Compound, Symmetry, System, Theory, Remark, Result
Na2MgZrSeS3, C2/m, C2/m order with 50% unlike pairs, GGA-PBEsol, -, hole mass (harmonic mean over directions) 0.547 m_e; energy relative to the Pm order -4.841 meV/atom
B₄CCl₆O, R3m, P = 1 GPa, r2SCAN+D3(BJ)-ATM, doubtful, hole mass (harmonic mean over directions) 5.765 m_e
AgIn₂LiSe₄, I-4, under biaxial strain of -1% in the (100) plane, GGA-PBEsol, -, "hole mass (harmonic mean over directions) 0.286 m_e; energy relative to the unstrained cell 0.653 meV/atom; mean in-plane stress, positive in tension -0.396 GPa"
C₁₀H₄Cl₂N₂S, P-1, -, rVV10, doubtful, hole mass (harmonic mean over directions) 1.566 m_e
AlGaSSeTe, P1, "-1.5% (100) biaxial strain, out-of-plane dimension fixed", rSCAN, -, "hole mass (harmonic mean over directions) 0.583 m_e; energy relative to the unstrained cell 3.744 meV/atom; mean in-plane stress, positive in tension -1.366 GPa"
Ca₂SSb₂Sr₂, I4/mmm, -, WC, -, hole mass (harmonic mean over directions) 0.320 m_e
silicon(IV) sulfide, P6₃22, -, optB86b-vdW, -, hole mass (harmonic mean over directions) 0.848 m_e
AgBr₂Cl₂LiTl₂, Pmm2, -, GGA-PBEsol, -, hole mass (harmonic mean over directions) 0.715 m_e; median energy of the optical transitions 5.854 eV
Sr9Te2SeC9, P-62m, -, SCAN+rVV10, -, hole mass (harmonic mean over directions) 0.658 m_e
orthorhombic zinc germanium dinitride, -, under uniaxial strain of +1% in the [001] direction, mBJ, -, hole mass (harmonic mean over directions) 0.702 m_e
Ag₄Bi₃O₄S₄Sb, I4mm, -, r2SCAN meta-GGA, -, hole mass (harmonic mean over directions) 0.535 m_e
HfSn4Se10, P-3m1, -0.75% biaxial strain in the (0001) plane, rev-vdW-DF2, -, "hole mass (harmonic mean over directions) 0.684 m_e; energy relative to the unstrained cell 1.124 meV/atom; mean in-plane stress, positive in tension -0.904 GPa"